DFT results

r2SCAN+U predicts that Tl₂Ni(SeO₄)₂·6H₂O (P2₁/c, No. 14) has a sizes of spin moments (with spin-orbit coupling, Ni) of 1.73 μB and a net spin moment (with spin-orbit coupling) of 2.00 μB per formula unit.